In the lab, Si (Cmcm) shows a band gap of 1.3 eV (open-framework Si24, quasidirect).
Q: What does HSE06 give for open-framework elemental silicon (Si24) (space group No. 63)?
A: The calculated band gap is 1.03 eV.